Simulation summary

## LiSc2Ti2N5 in P-1
DFT-HSE06 results
calculated band gap: 1.74 eV